Computed values

When a surface Mo atom (bonded to 10 Mo, and to 2 F of the adsorbate; 0.1 Å above the adsorbate-free surface's top heavy atom) beside reacted ClF3 (split into Cl (on Mo) and 3 × F (on Mo)) on bare Mo(110) (coverage 0.89 per nm²) is calculated with r2SCAN on r2SCAN+rVV10 geometries (remark: other products may be lower), the ground-state q_Bader(Mo) is 0.33 e and the Mo Bader charge (core-hole state, incl. hole charge) is -0.07 e.